{"compound": "Ba₅Bi₂O₂", "space_group": "P4/mmm, #123", "system": "(110)-oriented surface", "method": "r²SCAN+rVV10", "specific surface energy [J/m2]": 0.6}
{"compound": "CrFe₃Si₂V₂", "space_group": "Pn3̄m, #224", "system": "(210)-oriented surface", "method": "r²SCAN", "specific surface energy [J/m2]": 2.7}
{"compound": "MnNb₂", "space_group": "I4/mmm, #139", "system": "(116)-oriented surface, spin-paired calculation", "method": "r²SCAN", "specific surface energy [J/m2]": 2.8}
{"compound": "B₁₂Be₅", "space_group": "R3m, #160", "system": "(101̄0)-oriented surface", "method": "r²SCAN", "specific surface energy [J/m2]": 1.7}
{"compound": "CaBe4CN2", "space_group": "Amm2", "system": "(104) surface", "method": "r²SCAN", "specific surface energy [J/m2]": 1.4}
{"compound": "pyrite N₂Pt", "system": "(100)-oriented surface", "method": "r²SCAN", "specific surface energy [J/m2]": 2.4}
{"compound": "CrNdO₆RuSr", "space_group": "P2₁, #4", "system": "(010)-oriented surface", "method": "r²SCAN", "specific surface energy [J/m2]": 1.5}
{"compound": "NiPd₃Sr₂", "space_group": "R3̄m, #166", "system": "(202̄5)-oriented surface, spin-paired calculation", "method": "r²SCAN", "specific surface energy [J/m2]": 1.0}
{"compound": "ZnGa2S4", "space_group": "Fd-3m", "system": "(311) surface", "method": "GGA-PBEsol", "specific surface energy [J/m2]": 0.5}
{"compound": "Mn3Ti2TcO9", "space_group": "P3c1", "system": "(01-13) surface", "method": "r²SCAN+U", "specific surface energy [J/m2]": 1.4}
{"compound": "GaMnRh", "space_group": "P3m1, #156", "system": "(0001)-oriented surface", "method": "r²SCAN", "specific surface energy [J/m2]": 1.7}
{"compound": "Fe₂GeMnOsTa", "space_group": "Cmc2₁, #36", "system": "(110)-oriented surface", "method": "r²SCAN+rVV10", "specific surface energy [J/m2]": 2.5}
{"compound": "LuFe4Si2", "space_group": "Pnnm", "system": "(120) surface", "method": "r²SCAN", "specific surface energy [J/m2]": 2.1}
{"compound": "Ca₂CuN₂Ni", "space_group": "P4₂/mnm, #136", "system": "(111)-oriented surface", "method": "GGA-PBEsol", "specific surface energy [J/m2]": 1.3}
{"compound": "Nb₂Te₄V", "space_group": "P2₁/m, #11", "system": "(101̄)-oriented surface", "method": "r²SCAN+rVV10", "specific surface energy [J/m2]": 0.7}
{"compound": "orthorhombic MgN₂Sn", "system": "(210)-oriented surface", "method": "r²SCAN", "specific surface energy [J/m2]": 1.9}